Crystal & Symmetry & System & Method & Remark & Result \\
\hline
CH$_{2}$ClI & Pna2$_{1}$ & pressurized to 4 GPa & rVV10 & doubtful: two programs disagree under rVV10 & harmonic average of the effective mass of holes over crystal directions 2.750 mₑ \\
C$_{10}$H$_{8}$I$_{2}$N$_{2}$Ni & C2/c & - & PBEsol & doubtful & harmonic average of the effective mass of holes over crystal directions 4.684 mₑ \\
W4Se5Te3 & Cm & +3.6% uniaxial strain along [010] & LDA & - & harmonic average of the effective mass of holes over crystal directions 0.868 mₑ \\
Li$_{14}$P$_{2}$N$_{6}$O$_{3}$ & P$\bar{3}$ & biaxial ε$_{∥}$ = +2.4%, (0001) plane & TPSS & doubtful & harmonic average of the effective mass of holes over crystal directions 2.550 mₑ \\
CdAt$_{2}$ & I$\bar{4}$2d & - & PBEsol & - & harmonic average of the effective mass of holes over crystal directions 0.381 mₑ; Voigt–Reuss–Hill shear modulus 5.04 GPa; Hill Young's modulus E$_{H}$ 12.83 GPa; elastic stiffness coefficient c$_{11}$ 12.95 GPa; elastic stiffness coefficient c$_{12}$ 5.82 GPa \\
NaLi$_{2}$Rh$_{3}$Se$_{6}$ & R$\bar{3}$ & - & TPSS & - & harmonic average of the effective mass of holes over crystal directions 1.507 mₑ \\
defect chalcopyrite CdAl2S4 & I-4 & - & GLLB-SC & doubtful & harmonic average of the effective mass of holes over crystal directions 1.973 mₑ \\
Sr$_{2}$Pb$_{4}$O$_{4}$BrCl$_{3}$ & P1 & - & rev-vdW-DF2 & - & harmonic average of the effective mass of holes over crystal directions 3.136 mₑ \\
Cs3NbO4 & I-42m & - & LDA & - & harmonic average of the effective mass of holes over crystal directions 2.619 mₑ \\
Cu$_{3}$VSe$_{2}$Te$_{2}$ & R3m & - & r2SCAN & - & harmonic average of the effective mass of holes over crystal directions 0.511 mₑ; energy relative to the Cmm2 ordering 4.369 meV/atom \\
Mg$_{2}$LaBiO$_{6}$ & R3 & - & PBEsol & - & harmonic average of the effective mass of holes over crystal directions 2.336 mₑ; Voigt–Reuss–Hill shear modulus 59.21 GPa; Hill Young's modulus E$_{H}$ 150.4 GPa; elastic stiffness coefficient c$_{11}$ 217.0 GPa; elastic stiffness coefficient c$_{12}$ 93.88 GPa \\
Sr5Se2S2Te & Immm & - & GAM & - & harmonic average of the effective mass of holes over crystal directions 0.514 mₑ \\
FrKLaAgCl6 & F-43m & - & TM & - & harmonic average of the effective mass of holes over crystal directions 0.931 mₑ; median optical transition energy E$_{med}$ 8.553 eV \\
SrBi$_{2}$TiO$_{6}$ & R3 & - & SG4 & - & harmonic average of the effective mass of holes over crystal directions 3.098 mₑ \\
K$_{2}$TeCl$_{4}$Br$_{2}$ & I4/mmm & - & WC & - & harmonic average of the effective mass of holes over crystal directions 1.498 mₑ \\
MgPdO$_{3}$ & P6$_{3}$/mmc & - & AM05 & - & harmonic average of the effective mass of holes over crystal directions 2.152 mₑ \\
MgTaVO$_{6}$ & Cm & - & HSE06 & doubtful & harmonic average of the effective mass of holes over crystal directions 2.040 mₑ \\
NaLiSn$_{4}$Cl$_{10}$ & I422 & - & PBEsol & doubtful & harmonic average of the effective mass of holes over crystal directions 1.013 mₑ \\
Cs$_{2}$CuAuCl$_{2}$Br$_{4}$ & I4/mmm & -3% strain applied along the [100] axis & r2SCAN & doubtful & harmonic average of the effective mass of holes over crystal directions 0.315 mₑ \\
K$_{2}$SnBr$_{6}$ & I4/m & - & HSE06 & doubtful & harmonic average of the effective mass of holes over crystal directions 1.674 mₑ \\
CO$_{2}$ & R$\bar{3}$c & pressurized to 0.5 GPa & rVV10 & doubtful & harmonic average of the effective mass of holes over crystal directions 4.309 mₑ \\
Cd5S3Te2 & Imm2 & +1.5% biaxial strain in the (010) plane & PBEsol & doubtful: the gap is so narrow that the bands may be inverted & harmonic average of the effective mass of holes over crystal directions 0.412 mₑ \\
C10H14N4NiO10 & P-1 & - & rVV10 & doubtful & harmonic average of the effective mass of holes over crystal directions 6.733 mₑ \\
C$_{6}$H$_{8}$Br$_{2}$N$_{2}$Ni & P2/c & - & r2SCAN+rVV10 & doubtful & harmonic average of the effective mass of holes over crystal directions 2.892 mₑ \\